According to r2SCAN+rVV10, the reaction I(g) → I(surface) on initially unpassivated rhodium (100) surface with iodine adsorbed to an areal density of 13.9 atoms/nm² (cell area 1.15 nm²) (remark: this method missed its lab check; a rebuilt layer, which a real surface needn't reach; its electronic state is in doubt; r2SCAN+rVV10's magnetism here may be an artefact) has an avg. reaction energy, zero to current coverage of -2.49 eV.

At the rev-vdW-DF2//r2SCAN+rVV10 level, the reaction HF(g) → HF(surface, split or whole) on Ge(110):H with one H on every top-layer Ge atom, after uptake of 0.7 HF per nm² (cell area 1.36 nm²) (remark: r2SCAN+rVV10 missed its lab check on metals; a rebuilt layer, which a real surface needn't reach) shows an avg. reaction energy, zero to current coverage of 0.17 eV.